formula  symmetry  method  mean distance from Mn to its 13 nearest neighbours [Å]  mean distance from Fe to its 13 nearest neighbours [Å]
Mn$_{3}$FeCo$_{4}$P$_{4}$  Pm  DFT (PBEsol)  2.592  2.583